Calculated properties

Compound; Symmetry; Case; Method; Remark; Result
CH2CCH on the (321) surface of molybdenum; -; -; rev-vdW-DF2; this method missed its lab check; formation energy relative to CH4(g) and H2(g) 1.66 eV
first TS in the Si-O bond-breaking reaction of HF2⁻(aq) with the SiO2 model cluster Si(OH)F2-OSiH3; -; "no further explicit waters, etchant at 1 mol/L, associative path; at this point: Si-F forms"; ωB97M-V/SMD//B3LYP-D4; -; "Wiberg index of the scissile Si–O bond to the leaving group 0.75; intrinsic atomic orbital (IAO) charge on the Si center 2.04 e; IAO charge on the leaving O -1.02 e; WBI(Si–F, forming) 0.14"
zinc-blende GaAs; F-43m; Y on Ga's site, neutral, 1e20 defects/cm³; HSE06 (partly with r2SCAN force constants) + T-matrix and Boltzmann transport; "the same calculation in r2SCAN missed its lab check; from a small supercell, whose images affect the defect strongly"; "κ_ph at 300 K for a 20 nm phonon-boundary scattering length 5.72 W m⁻¹ K⁻¹; κ_ph at 300 K for a 100 nm phonon-boundary scattering length 10.6 W m⁻¹ K⁻¹; κ_ph at 300 K for a 1000 nm phonon-boundary scattering length 16.5 W m⁻¹ K⁻¹"
adsorbed layer of Cl atoms on Si-terminated Mo3Si(110); -; 1.35 nm² cell; RPBE//rev-vdW-DF2; "not checked against measurements; the surface itself rearranges; at best metastable in rev-vdW-DF2; may be far too high, as forms that rebuild the surface were set aside"; mean formation energy per adsorbate at 13.3 per nm², against Cl2(g) -0.84 eV
α-cristobalite SiO2(101) with 4.9 single silanols per nm²; -; "reaction O-HfCl3* + glycol → O-HfCl2(OCH2CH2OH)* + HCl (co-reactant's ligand exchange; following O-H* + HfCl4 → O-HfCl3* + HCl; the grafted Hf is bonded to one O and one OH of the surface), 1.63 nm² cell"; transition-state theory on r2SCAN+rVV10; "this method missed its lab check on barriers; a lower path may exist; the products lie above the transition state"; "log10 of the rate constant in s⁻¹ from the adsorbed state at 100 °C 3.3; log10 of the rate constant in s⁻¹ from the adsorbed state at 200 °C 5.2; log10 of the rate constant in s⁻¹ from the adsorbed state at 300 °C 6.5; log10 of the rate constant in s⁻¹ from the adsorbed state at 400 °C 7.3"
SiHCl3 adsorbed on AlN(0001), with NH2 on three in four of the top Al atoms and NH3 on the rest; -; coverage 1.00 per nm², intact; rev-vdW-DF2//r2SCAN+rVV10; "not checked against measurements; the slab has an unscreened polarization field"; adsorption energy, defined as E(adsorbate/surface) − E(surface) − E(free adsorbate) -0.34 eV
splitting of surface-bound SiH4 into adsorbed SiH3 and one hydrogen adatom on the silicon-terminated (112) face of tetragonal MoSi2 precovered with 7.3 oxygen atoms per square nanometer; -; 1.24 nm² cell; harmonic transition-state theory on RPBE//rev-vdW-DF2; "the surface itself rearranges; the layer rearranges into a lower form than its reference; the layer has a lower arrangement that the search missed; counts from the reactant's rearranged layer; may include a further rebuilding of the surface"; "200 °C forward rate constant, log10(k/s⁻¹) 4.1; 300 °C forward rate constant, log10(k/s⁻¹) 5.4; 400 °C forward rate constant, log10(k/s⁻¹) 6.3; log10 of the reverse rate constant in s⁻¹ at 300 °C, per site at unit coverages -4.4"
organosilicate glass (SiCOH) with one methyl group to each Si (modelled as Si22C22O33H66); -; reaction Si-CH3 + HCl → Si-Cl + CH4 of one molecule with one Si-CH3 bond, at one 1.85 Å bond picked for a low product, with the attacked Si bonded to 2 O and 2 C, and the leaving C to 3 H and 1 Si at angles of 110°, 111° and 112° to the bond, in the product; r2SCAN+rVV10; the glass is a bond-switching model; d(Si–Cl) between the attacked atom and the Cl from the molecule 2.06 Å
gas-phase reaction [ZnH(OiPr)]2 → 2 ZnH(OiPr); -; -; a collision-limit estimate on ωB97M(2)//PBE0-D3(BJ); not checked against measurements; "maximum possible log10 k∞ at 200 °C, k∞ in s⁻¹ -0.1; maximum possible log10 k∞ at 300 °C, k∞ in s⁻¹ 3.1; maximum possible log10 k∞ at 400 °C, k∞ in s⁻¹ 5.4"
the gas-phase dissociation InMe(NH2) → In(NH2) + CH3; -; -; ωB97M-V//ωB97X-D3(BJ); not checked against measurements; BDE(0 K) 0.82 eV
gaseous AlBr3(NCMe); -; NCMe: acetonitrile; PBE0-D3(BJ); -; "Al-Br bond distance, center to ligand 2.267 Å; Al-N bond distance, center to ligand 1.967 Å; IAO partial charge of the central Al atom 0.80 e; net Bader charge on the Al center 2.39 e"
C at the symmetric tilt GB in hcp Ru with boundary plane (10-13) and tilt axis [1-210]; -; 1.5 solute atoms per nm²; RPBE; the same calculation in r2SCAN missed its lab check; minimum segregation energy over all sites, relative to the most stable bulk Ru site (negative if bound) -1.19 eV
VSi2 (vanadium disilicide); No. 180; freestanding 0.46-nm-diameter nanowire oriented along the [2-1-10] direction, 6 atoms per repeat, as V2Si4; DFT (r2SCAN); -; "N_broken/N_bulk for bonds no longer than 2.99 Å in the ideal cut 53 %; fraction of undercoordinated atoms in the ideal bulk-cut structure 100 %"
gaseous NbO2Br; -; name: bromodioxoniobium; binary-encounter-Bethe (BEB) theory on Hartree-Fock orbitals with an ωB97M-V threshold; "not checked against measurements; Hartree-Fock's electronic state may differ from DFT's"; "total electron ionization cross section at 100 eV 9.96 Å²; total electron ionization cross section at 200 eV 8.17 Å²; total electron ionization cross section at 500 eV 4.93 Å²; total electron ionization cross section at 1000 eV 3.03 Å²"
amorphous InGaZnO4; -; "Ga atom (neighbours O at 1.82, 1.84 and 1.90 Å; nearest metal In at 3.11 Å; 1.85 Å from the defect) with the most spin in its sphere at an O vacancy (charge +1; the missing O was bonded to 2 In and 1 Ga; nearest metals Ga at 1.9 Å, In at 2.1 Å, In at 3.0 Å, Ga at 3.7 Å and Ga at 3.7 Å)"; HSE06 on r2SCAN geometries; "not checked against measurements; a learned potential made the glass; it may ionize in a larger cell; this method's Ga and In couplings were 30 to 70% too small in two measured radicals; the isotropic part lacks core polarization; this form is never the stable one in HSE06"; "A_iso(⁶⁹Ga) 2070 MHz; smallest-magnitude principal value of the ⁶⁹Ga hyperfine tensor 2009 MHz; intermediate-magnitude principal value of the ⁶⁹Ga hyperfine tensor 2011 MHz; largest-magnitude principal value of the ⁶⁹Ga hyperfine tensor 2189 MHz"
splitting of surface-bound CH3CCH2 into surface-bound CH2CCH2 and one hydrogen adatom on the (001) face of beta-Mo2N terminated by molybdenum and nitrogen; -; -; RPBE//rev-vdW-DF2; -; E_TS − E_IS, with the adsorbed reactant as initial state 0.28 eV